DFT results

Sn2ZrHfS6Se2 [P3m1, no. 156], 1/1 SL; SevenNet-l3i5+D3(BJ) (machine-learned potential); bulk modulus: 36 GPa
NiSO, atomically thin sheet, 2L, θ = 180°, O atop O; rev-vdW-DF2; lattice constant a: 3.074 Å; mean distance to the nearest neighbour: 2.050 Å; height between the outermost atoms: 6.601 Å; spacing of the two layers' centres: 4.452 Å
NbTaLiKO6 [R3, no. 146], 2/2 SL; r²SCAN+D3(BJ)-ATM; volume: 12 Å³/atom
Co6VTa [Cmmm, no. 65], 1/1 SL; GGA-PBEsol; density: 10.85 g/cm³; mean distance to the nearest neighbour: 2.455 Å; lattice constant a: 5.008 Å; lattice constant b: 7.126 Å; lattice constant c: 5.023 Å; mean distance from V to its 12 nearest neighbours: 2.495 Å